At the r²SCAN level, Mg2Be17 in R-3m shows a B_0 of 103 GPa.
At the GGA-PBEsol level, Sr5ZrNb3Te6 in I4/mmm shows a B_0 of 47 GPa.